| formula | space group | theory | remark | ΔH_mix relative to Mg2CoAs2O8 (P-1) and Cd2CoAs2O8 (P-1) [meV/atom] |
|---|---|---|---|---|
| triclinic CoCdMgAs2O8 | P1, no. 1 | HSEsol | doubtful: it includes the strain energy of another functional's geometry | -3.505 |